First-principles data

Calculations on a Vac$_{Si}$ center in Ta$_{2}$Si (#140) with PBEsol + dilute-defect thermodynamics (remark: not checked against measurements) yield a low-temperature effective formation energy at exact stoichiometry of 2.51 eV.

Calculations on a Si$_{Ni}$ center in NiSi (#62) with RPBE + dilute-defect thermodynamics (remark: not checked against measurements) yield a low-temperature effective formation energy at exact stoichiometry of 2.21 eV.